Computed values

crystal & space group & case & functional & remark & surface formation energy [J/m^2] \\
\hline
LaOI(0001) slab & #166 & - & r²SCAN & - & 0.03 \\
Ag₂CdSiTeSe₃(001) slab & #8 & - & r2SCAN+rVV10 & - & 0.36 \\
Li2MgO2 & Ibca & (112) surface & r²SCAN & - & 1.31 \\
Zr₂Ag₂Al(211) slab & #127 & - & r²SCAN & - & 1.39 \\
double perovskite Sr₂CoNbO₆(110) slab & #225 & NM calculation & r2SCAN+U & - & 1.69 \\
NaGdSi2N4 & I-4 & (101) surface & r²SCAN & may be polar & 1.69 \\
Y2Ru2Sn & Immm & (112) surface & r²SCAN & - & 1.24 \\
Pb₁₂HgZr₁₁O₃₆(-111) slab & #1 & - & r²SCAN & perhaps lowered by a distortion & 0.85 \\
Zn₂SeS(102) slab & #122 & - & r²SCAN & - & 0.48 \\
Al₅As₃S₃(010) slab & #7 & - & r2SCAN+rVV10 & - & 0.54 \\
ScHf₈TiN₁₂(10-2) slab & #12 & - & r²SCAN & - & 1.46 \\
Ba2BeSb2 & Ibam & (210) surface & r2SCAN+rVV10 & - & 0.56 \\
Rh₂Pd₆ZnIn₇(211) slab & #227 & - & r2SCAN+rVV10 & - & 1.39 \\
HfMo₇(321) slab & #229 & - & r²SCAN & - & 3.05 \\
ScHBr₂(0001) slab & #194 & - & r²SCAN & - & 0.03 \\
Cs₄Na₂La₂H₃F₉(110) slab & #221 & - & r²SCAN & - & 0.31 \\
cubic perovskite BaMoO₃(210) slab & #221 & - & r²SCAN & - & 1.47 \\
Au2InBi2 & P63/mmc & (11-20) surface & r2SCAN+rVV10 & - & 0.61 \\
Ni₂SiO₄(311) slab & #227 & - & r²SCAN & - & 1.90 \\
Mg₄Si₇O₁₈(010) slab & #66 & - & r²SCAN & perhaps lowered by a distortion & 1.28 \\
VO₂F(010) slab & #19 & - & r2SCAN+rVV10 & - & 0.33 \\
Li₂Rh₃Sn(02-21) slab & #164 & - & r2SCAN+rVV10 & - & 1.70 \\
PtGaSe3 & P-3m1 & (0001) surface & r2SCAN+rVV10 & - & 0.15 \\
Ta₆Co₈Be₁₅(100) slab & #225 & NM calculation & r²SCAN & - & 2.91 \\